First-principles data

Q: What does DFT-r2SCAN give for the 99Ru Mössbauer effect in RuCr4W (F-43m)?
A: The isomeric shift of ruthenium referred to Ru metal is -0.06 mm/s and the Ru quadrupole interaction eQV_zz is 0.00 mm/s.

Task: estimate the DFT-r2SCAN result for the 99Ru Mössbauer effect in Ru2Sb2O7 (Fd-3m).
Answer: isomeric shift of ruthenium referred to Ru metal -0.38 mm/s, Ru quadrupole interaction eQV_zz -0.20 mm/s, electric field gradient Vzz at Ru -2.53 ×10²¹ V/m² and Ru quadrupolar asymmetry parameter ηQ 0.00

Task: estimate the DFT-r2SCAN result for the 99Ru Mössbauer effect in RuFe3Sc2 (R-3m).
Answer: isomeric shift of ruthenium referred to Ru metal 0.18 mm/s, Ru quadrupole interaction eQV_zz -0.49 mm/s, electric field gradient Vzz at Ru -6.36 ×10²¹ V/m² and Ru quadrupolar asymmetry parameter ηQ 0.00

Q: What does DFT-r2SCAN give for the 99Ru Mössbauer effect in RuYF6 (C2/m)?
A: The isomeric shift of ruthenium referred to Ru metal is -0.78 mm/s, the Ru quadrupole interaction eQV_zz is -1.93 mm/s, the electric field gradient Vzz at Ru is -25.0 ×10²¹ V/m² and the Ru quadrupolar asymmetry parameter ηQ is 0.01.

Q: What does DFT-r2SCAN give for the 99Ru Mössbauer spectrum of Ba2LaRuO6 (R-3)?
A: The isomeric shift of ruthenium referred to Ru metal is 0.08 mm/s, the Ru quadrupole interaction eQV_zz is 0.03 mm/s, the electric field gradient Vzz at Ru is 0.33 ×10²¹ V/m² and the Ru quadrupolar asymmetry parameter ηQ is 0.07.

Q: What does DFT-r2SCAN give for the 99Ru Mössbauer effect in CuRuHfSc (P4mm)?
A: The isomeric shift of ruthenium referred to Ru metal is -0.01 mm/s, the Ru quadrupole interaction eQV_zz is 0.31 mm/s, the electric field gradient Vzz at Ru is 4.02 ×10²¹ V/m² and the Ru quadrupolar asymmetry parameter ηQ is 0.00.

Task: estimate the DFT-r2SCAN result for the 99Ru Mössbauer spectrum of YZrRu4 (F-43m).
Answer: isomeric shift of ruthenium referred to Ru metal 0.16 mm/s, Ru quadrupole interaction eQV_zz -0.23 mm/s, electric field gradient Vzz at Ru -2.91 ×10²¹ V/m² and Ru quadrupolar asymmetry parameter ηQ 0.00

Task: estimate the DFT-r2SCAN result for the 99Ru Mössbauer effect in Ga4IrRuY2 (Amm2).
Answer: isomeric shift of ruthenium referred to Ru metal -0.27 mm/s, Ru quadrupole interaction eQV_zz -0.20 mm/s, electric field gradient Vzz at Ru -2.53 ×10²¹ V/m² and Ru quadrupolar asymmetry parameter ηQ 0.60

Task: estimate the DFT-r2SCAN result for the 99Ru Mössbauer spectrum of MgRu2Al3 (P4/mmm).
Answer: isomeric shift of ruthenium referred to Ru metal -0.43 mm/s, Ru quadrupole interaction eQV_zz 0.02 mm/s, electric field gradient Vzz at Ru 0.30 ×10²¹ V/m² and Ru quadrupolar asymmetry parameter ηQ 0.00

Task: estimate the DFT-r2SCAN result for the 99Ru Mössbauer effect in RuLu3O7 (Amm2).
Answer: isomeric shift of ruthenium referred to Ru metal 0.11 mm/s, Ru quadrupole interaction eQV_zz 0.46 mm/s, electric field gradient Vzz at Ru 6.00 ×10²¹ V/m² and Ru quadrupolar asymmetry parameter ηQ 0.27

Q: What does DFT-r2SCAN give for the 99Ru Mössbauer effect in SnGaRu2 (Fm-3m)?
A: The isomeric shift of ruthenium referred to Ru metal is -0.70 mm/s and the Ru quadrupole interaction eQV_zz is 0.00 mm/s.

Q: What does DFT-r2SCAN give for the 99Ru Mössbauer spectrum of TaRuRhPt (Pmmm)?
A: The isomeric shift of ruthenium referred to Ru metal is -0.16 mm/s, the Ru quadrupole interaction eQV_zz is -0.26 mm/s, the electric field gradient Vzz at Ru is -3.40 ×10²¹ V/m² and the Ru quadrupolar asymmetry parameter ηQ is 0.04.